DFT results

compound & theory & remark & migration barrier of the pair of substitutional Ru and a vacancy on Rh sites [eV] \\
\hline
volume diffusion of ruthenium in rhodium & GGA-PBEsol & the same calculation in r2SCAN missed its lab check; not relaxed in its magnetic state & 2.41 \\